Computed values

formula & space group & system & functional & remark & formation energy [eV/atom] \\
\hline
LaSc3As4S4 & Pm & - & r2SCAN & - & -1.53 \\
Fe7Pt & I4/mmm & - & LDA & - & 0.02 \\
C4H10S & P1 & - & optB88-vdW & doubtful: it includes the strain energy of another functional's geometry & -0.17 \\
CaSrCrSnO6 & F-43m & - & r2SCAN & - & -2.50 \\
Ta4TiPt3 & Cmmm & - & GAM & - & -0.33 \\
CdPbHg4Zn2Te8 & Cm & - & PBEsol+D3(BJ) & doubtful: it includes the strain energy of another functional's geometry & -0.06 \\
CaNiCl4 & I4/mcm & - & r2SCAN & - & -1.65 \\
CaS2 & Pna21 & - & OFR2 & - & -1.47 \\
Nb6GaAl & P-6m2 & - & PBEsol & - & -0.08 \\
CdSnAsP & P1 & - & r2SCAN & - & -0.16 \\
MnAl2Ge & P63/mmc & - & r2SCAN & - & -0.05 \\
V3Rh2Pt & P4/mmm & - & rSCAN & - & -0.46 \\
Cu2Ag & I4/mmm & - & vdW-DF-cx & - & 0.09 \\
TaNbMn & Imma & spins ferromagnetic & PBEsol & - & -0.02 \\
Ca2IrNi3P4 & P-4m2 & - & BEEF-vdW & doubtful: it includes the strain energy of another functional's geometry & -0.75 \\
CrFe3Se4 & P-43m & - & optB88-vdW & doubtful: it includes the strain energy of another functional's geometry & -0.20 \\
Tl2MgFCl3 & Immm & - & vdW-DF2 & - & -2.21 \\
Sc2Ir3PdSi4 & P-4m2 & - & HSE06 & - & -1.06 \\
AgCuPS4 & I-4 & - & r2SCAN & doubtful: it includes the strain energy of another functional's geometry & -0.27 \\
Cs2K2HfS4 & C222 & - & r2SCAN & - & -1.54 \\
La2Cu2O5 & P42/m & - & LDA & doubtful: it includes the strain energy of another functional's geometry & -2.47 \\
Zr2WC2 & P4/mbm & - & PBEsol & - & -0.36 \\
Ba2TiSnS6 & P4mm & - & SevenNet-0 (machine-learned potential) & doubtful: it relaxed to a cell whose proportions differ from the given one's by over 8% & -1.35 \\
Ti2C & P-3m1 & - & r2SCAN & - & -0.75 \\
Zr4Ta4TeSe3 & I4mm & - & BEEF-vdW & - & -0.70 \\
TeSe2 & C2 & - & HSE06+D3(BJ) & - & -0.01 \\
TiRu5CoAl5 & I-4m2 & - & r2SCAN & - & -0.74 \\
C18H10Br2O2S2 & P21/c & - & r2SCAN+D3(BJ)-ATM & - & -0.14 \\
monoclinic CoGe & C2/m & - & LDA & doubtful: it includes the strain energy of another functional's geometry & -0.33 \\
In2TiSe3 & P21/m & - & TM & doubtful: it includes the strain energy of another functional's geometry & -0.69 \\
BaHgZn2 & R3m & - & PBEsol & - & -0.25 \\
Ca2ScBiO6 & Fm-3m & - & TPSS & - & -2.32 \\